evGW0 from r2SCAN run on ZnInGaSe4 [I-4, No. 82] finished: evGW0 direct band gap = 2.39 eV
r2SCAN+D4 run on As5Te7I [Cm] finished: DOS effective mass of electrons mde = 0.48 mₑ, minimum energy separation to the next conduction band for states near the CBM = 0.06 eV, electron effective mass in the lightest direction = 0.12 mₑ, effective electron mass mn* in the direction of largest mass = 0.78 mₑ, energy separation to the next conduction band at the CBM = 0.55 eV, valence-band DOS effective mass = 1.41 mₑ
HSE06 run on K2PdTe2 [Immm, No. 71] finished: calculated Eg (direct) = 1.72 eV
r2SCAN+rVV10 run on In2IBr [Fm-3m, No. 225] finished: net magnetization = 0.00 Bohr magnetons per atom
HSE06 run on KI3Br3 [P1, No. 1] finished: calculated band-gap energy = 2.41 eV
HSE06 run on Sr2H2(BH4)I [R3m, No. 160] finished: calculated band-gap energy = 4.03 eV
PBEsol run on LiGa2Al [P4/mmm, No. 123] finished: ρ(300 K) for 8 nm × 8 nm wire = 14.7 μΩ·cm
r2SCAN+rVV10 run on LiHg2GaSe4 [I-4, No. 82] finished: DOS effective mass of electrons mde = 0.13 mₑ, electron effective mass in the lightest direction = 0.13 mₑ, effective electron mass mn* in the direction of largest mass = 0.15 mₑ, energy separation to the next conduction band at the CBM = 2.04 eV, valence-band DOS effective mass = 2.29 mₑ, hole effective mass in the lightest direction = 0.82 mₑ
derived from perturbation theory for the dielectric response (r2SCAN) run on NaBiSn2Te4 [R-3m] finished: largest principal refractive index = 5.16, mean Born dynamical charge on Bi = 6.86 e
r2SCAN+rVV10 run on TlFeS2 [P42/mmc, No. 131] finished: ΔEf = -0.53 eV atom⁻¹
optB86b-vdW run on trichloroamine (NCl3) [P63, No. 173] finished: volume per atom = 23.1 Å3/atom
PBE run on CaSc2CuC4 [Immm, No. 71] finished: volume per atom = 12.6 Å3/atom
time-dependent LDA run on B2 IrAl [Pm-3m, No. 221] finished: energy of the dominant peak in the electron energy-loss spectrum from time-dependent DFT = 24.5 eV
PBEsol run on Mg2Pd [I4/mcm, No. 140] finished: room-temperature resistivity = 7.2 μΩ·cm
r²SCAN run on FeP3 [Pnma, No. 62] finished: ΔEf = -0.35 eV atom⁻¹
r²SCAN run on DyIr3B2 [P6/mmm, No. 191] finished: volume per atom = 13.3 Å3/atom
r2SCAN+rVV10 run on Cu3TaTe4 [P-43m] finished: ρ = 7.12 g/cm3, formation energy ΔEcp relative to the most competing phases = -70 meV/atom, atomisation energy per atom = 4.14 eV atom⁻¹
optB86b-vdW run on indium oxide bromide (InOBr) [Pmmn, No. 59] finished: ΔEf = -1.33 eV atom⁻¹
r²SCAN run on ScZr2Tc [Fm-3m, No. 225] (remark: the magnetic order is undecided) finished: net magnetization = 0.06 Bohr magnetons per atom
the learned potential PET-MAD, at its own relaxed structure and not DFT's run on ThBeAl [P-62m, No. 189] finished: volume after relaxation with a machine learning potential = 19.45 Å3/atom, formation energy from a machine learning potential at its own optimized geometries = -0.205 eV atom⁻¹, ΔE_MLIP vs. competing phases (all phases MLIP-relaxed) = 111 meV/atom
r²SCAN run on Sr3HgTa2O9 [P-3m1, No. 164] finished: ρ = 7.48 g/cm3, formation energy ΔEcp relative to the most competing phases = 114 meV/atom, atomisation energy per atom = 5.98 eV atom⁻¹
r²SCAN run on ScTc [Pmma, No. 51] finished: calculated band-gap energy = 0.00 eV
r2SCAN, from the optical spectrum run on BaCu8As4 [I4/m, No. 87] finished: Drude plasma frequency = 3.29 eV
r2SCAN+rVV10, for one domain at 0 K run on Na7S2Cl3 [P3m1] finished: absolute value of the piezoelectric charge constant d33 along the c axis = 19.6 pC/N
r2SCAN+rVV10 run on YAu2ScO4 [P2/m, No. 10] finished: ρ = 8.22 g/cm3, formation energy ΔEcp relative to the most competing phases = 86 meV/atom, atomisation energy per atom = 5.89 eV atom⁻¹
r²SCAN run on CsNbMoO6 [Cc, No. 9] finished: r2SCAN-calculated ε_inf = 4.61
r2SCAN+rVV10 run on AgPTe2 [R-3m, No. 166] finished: net magnetization = 0.00 Bohr magnetons per atom
isotropic Eliashberg theory in PBEsol run on CaIrP [P213, No. 198] finished: isotropic Migdal–Eliashberg critical temperature = 0.0 K
r2SCAN+rVV10 run on Ti2O2N [P-3m1, No. 164] finished: solar absorptance αs (flat surface) = 63 %, −Re(ε)/Im(ε) at a wavelength of 633 nm = 0.00, power reflection coefficient at 633 nm = 26 %, reflectance contrast between polarisations at 633 nm = 3 points
phonons alone in r2SCAN, at 300 K run on Lu2RhIr [Fm-3m, No. 225] finished: electron λ_mfp(300 K) = 50.0 nm
r²SCAN run on HgGeTeO6 [P312, No. 149] finished: net magnetization = 0.00 Bohr magnetons per atom
rev-vdW-DF2 run on SnBrCl [Pnma] finished: ρ = 4.58 g/cm3, formation energy ΔEcp relative to the most competing phases = -10 meV/atom